Calculated properties

TeOBr4 in I4/m | r2SCAN+rVV10 | directional harmonic mean hole mass ⟨1/m_h*⟩⁻¹ 1.970 m0
AgAlSiTe4 in No. 82, +1.6% [001] uniaxial strain | HSE06 | a 6.130 Å | c-axis length 11.61 Å | density 5.127 g/cm³ | average distance from each atom to its closest neighbor 2.586 Å | d_min(Ag–first shell) 2.809 Å | longest Ag–X distance (X = first-shell neighbor) 2.809 Å
Cd4SeTeS2 in No. 38 | HSE06@PBE | calculated band gap E_g 1.06 eV
Al8N7As in No. 42 | PBEsol | atomic volume 11.6 Å3/atom
Zr6GeP2 in No. 189 | HSE06 | enthalpy of formation -1.06 eV/atom
CaAg6Pb2 in No. 123 | HSE06 | bulk modulus B_0 53 GPa
C7H6ClNO2 in No. 2 | r2SCAN+D3(BJ) (remark: doubtful) | m_e* 4.64 m0
TaS2 (tantalum(IV) sulfide) in No. 166, pressurized to 4 GPa | r2SCAN+D3(BJ) | a 3.318 Å | c-axis length 17.36 Å | density 7.375 g/cm³ | average distance from each atom to its closest neighbor 2.449 Å | d_min(Ta–first shell) 2.449 Å | longest Ta–X distance (X = first-shell neighbor) 2.449 Å [experiment: TaS2 (2s, P63/mmc) at ambient pressure: density = 6.93 g/cm³ (x-ray)]
Hf3SnC4 in No. 6, with the lattice vectors of Ge3SnC4 | HSE06 | calculated band gap E_g 0.00 eV
BiGaTe3 in No. 160 | MS-PBEl | near-Fermi-level density of states (DOS, window half-width ≈ 0.2 eV) 0.585 states/eV per atom
Nb6Fe7 mu phase | HSE06 | near-Fermi-level density of states (DOS, window half-width ≈ 0.4 eV) 0.594 states/eV per atom | spin polarisation near the Fermi level 38.03 % | largest atomic spin magnetic moment 3.049 μB
Mn3As in No. 63 | r2SCAN (remark: not the ground state) | atomic volume 15.8 Å3/atom
HfTa2C in No. 38 | PBEsol | atomic volume 15.6 Å3/atom
Cd3Zn2Se3Te2 in Cm, -0.75% uniaxial strain along [100] | r2SCAN | atomic volume 28.5 Å3/atom
Ti3Al7 in C2/m, -2.4% biaxial strain in the (001) plane | PBEsol | atomic volume 15.1 Å3/atom
Mg2LaNi in No. 63 | HSE06 | calculated band gap E_g 0.00 eV